Computed values

Task: estimate the r2SCAN+rVV10 result for monoclinic HfNb2Se6 in C2/m.
Answer: average volume of hafnium atoms by Bader partitioning 12.8 Å^3, average volume of niobium atoms by Bader partitioning 13.6 Å^3 and average volume of selenium atoms by Bader partitioning 28.0 Å^3